First-principles data

With DFT (LDA), we obtain for Sn₃S₅Se [R3] (remark: without LO-TO splitting) a highest Γ-point phonon frequency of 328 1/cm.
With DFT (PBEsol), we obtain for Ti₃FeRh₂ [P4/mmm] (remark: without LO-TO splitting) a highest Γ-point phonon frequency of 305 1/cm.
Calculations on Co₂SiGe₂ [P3̄m1] with DFT (LDA) (remark: without LO-TO splitting) yield a highest Γ-point phonon frequency of 339 1/cm.
Calculations on half-Heusler MgPtSb (+1% biaxial strain in the (110) plane, other dimensions held) with DFT (r2SCAN) (remark: without LO-TO splitting) yield a highest Γ-point phonon frequency of 232 1/cm.
Calculations on Au₂Ag₈InSb [C2/m] (at 10 GPa) with PET-MAD-S 1.6 (machine-learned potential) (remark: without LO-TO splitting) yield a highest Γ-point phonon frequency of 189 1/cm.
With SevenNet-0 (machine-learned potential), we obtain for TaMoIr₁₀ [C2/m] (remark: without LO-TO splitting) a highest Γ-point phonon frequency of 174 1/cm.
With DFT (r2SCAN), we obtain for NaSbO₂ [C2/c] (remark: without LO-TO splitting) a highest Γ-point phonon frequency of 606 1/cm.
With DFT (PBEsol), we obtain for Y₂Sc₃In₂N₇ [R3m] (-1.5% biaxial strain in the (0001) plane) (remark: without LO-TO splitting) a highest Γ-point phonon frequency of 619 1/cm.
Calculations on CdZn4O5 [R3m] (+1% biaxial strain in the (0001) plane) with MACE-MPA-0 (machine-learned potential) (remark: without LO-TO splitting) yield a highest Γ-point phonon frequency of 537 1/cm.
With DFT (r2SCAN), we obtain for SrCuGe [I41md] (remark: without LO-TO splitting) a highest Γ-point phonon frequency of 197 1/cm.
With hybrid DFT (HSE06), we obtain for Hf₂Se [P6₃/mmc] (remark: without LO-TO splitting) a highest Γ-point phonon frequency of 218 1/cm.
Calculations on CuAlCOCl₄ [P1̄] (-1% uniaxial strain along [100]) with PET-OMat-S+D3(BJ) (machine-learned potential) (remark: without LO-TO splitting) yield a highest Γ-point phonon frequency of 2123 1/cm.
With PET-OMat-S (machine-learned potential), we obtain for Ti₂W₄CN₅ [P3m1] (remark: without LO-TO splitting) a highest Γ-point phonon frequency of 706 1/cm.
With DFT (PBEsol), we obtain for NiPtAg2O4 [P2/m] (-3% uniaxial strain along [010]) (remark: without LO-TO splitting) a highest Γ-point phonon frequency of 653 1/cm.
Calculations on Sc₂AgGa₃ [Pmm2] (at 12 GPa) with DFT (r2SCAN) (remark: without LO-TO splitting) yield a highest Γ-point phonon frequency of 292 1/cm.
Calculations on CsIn2 [Imma] with DFT (r2SCAN) (remark: without LO-TO splitting) yield a highest Γ-point phonon frequency of 106 1/cm.
Calculations on Hf₂TiSnC₄ [P3m1] with DFT (PBEsol) (remark: without LO-TO splitting) yield a highest Γ-point phonon frequency of 732 1/cm.
With MACE-MPA-0 (machine-learned potential), we obtain for Ga3AlPSb3 [Cm] (remark: without LO-TO splitting) a highest Γ-point phonon frequency of 375 1/cm.
Calculations on ZrAuGa [F4̄3m] with DFT (r2SCAN) (remark: without LO-TO splitting) yield a highest Γ-point phonon frequency of 195 1/cm.
With DFT (r2SCAN), we obtain for Cu2HgGeS2Te2 [Fmm2] (remark: without LO-TO splitting) a highest Γ-point phonon frequency of 315 1/cm.
With DFT (r2SCAN), we obtain for TiRuAl2 [P-6m2] (remark: without LO-TO splitting) a highest Γ-point phonon frequency of 363 1/cm.
Calculations on La₄Hg₃Ga [R3̄m] with hybrid DFT (HSE06) (remark: without LO-TO splitting) yield a highest Γ-point phonon frequency of 112 1/cm.
With hybrid DFT (HSE06), we obtain for W₂Co₃Cu [R3̄m] (remark: doubtful: the cells may be in different spin or electronic states, so their differences needn't come from the stated change; without LO-TO splitting) a highest Γ-point phonon frequency of 414 1/cm.
With PET-OMAD-S (machine-learned potential), we obtain for ZnCd2Se3 [P3m1] (-3% uniaxial strain along [0001], other dimensions held) (remark: without LO-TO splitting) a highest Γ-point phonon frequency of 238 1/cm.
Calculations on ScGaAl₂N₄ [P3m1] with MACE-MPA-0 (machine-learned potential) (remark: without LO-TO splitting) yield a highest Γ-point phonon frequency of 765 1/cm.
With DFT (PBEsol), we obtain for FrHO [Cmc2₁] (remark: without LO-TO splitting) a highest Γ-point phonon frequency of 3303 1/cm.
With DFT (PBEsol), we obtain for GaBP₂ [P4̄m2] (remark: without LO-TO splitting) a highest Γ-point phonon frequency of 676 1/cm.
With DFT (PBEsol), we obtain for TiMoAl₂ [Imm2] (remark: without LO-TO splitting) a highest Γ-point phonon frequency of 366 1/cm.
With DFT (PBEsol), we obtain for CaIn₃ [Fm3̄m] (remark: without LO-TO splitting) a highest Γ-point phonon frequency of 157 1/cm.
With DFT (r2SCAN), we obtain for TeSeO6 [R-3] (+1.2% uniaxial strain along [0001]) (remark: without LO-TO splitting) a highest Γ-point phonon frequency of 785 1/cm.
With MACE-MPA-0 (machine-learned potential), we obtain for Zr₃CuZn₂ [P4/mmm] (remark: without LO-TO splitting) a highest Γ-point phonon frequency of 171 1/cm.
With DFT (PBEsol), we obtain for Cd₃Zn₂Se₃STe [Cm] (+2% uniaxial strain along [010], other dimensions held) (remark: without LO-TO splitting) a highest Γ-point phonon frequency of 292 1/cm.